Computed values

formula	system	functional	remark	Fermi-level-independent charge state in the band gap of amorphous InGaZn₄O₇ [e]
In on Al's site near the interface of amorphous Al2O3 on amorphous InGaZn4O7	2.1 Å into the amorphous Al2O3 from interface 1, at a site bonded to 4 O	DFT-r2SCAN	one site in one model; shallow levels aren't counted	0.00
V_O–2H complex near the interface of a-HfO₂ on a-InGaZn₄O₇	d_int = 1.0 Å (in a-HfO₂, from interface #1)	TASK	one site in one model; shallow levels aren't counted; the passivant doesn't stay bonded at the defect; the defect moves or rebonds away from this site; its depth differs with its charge	4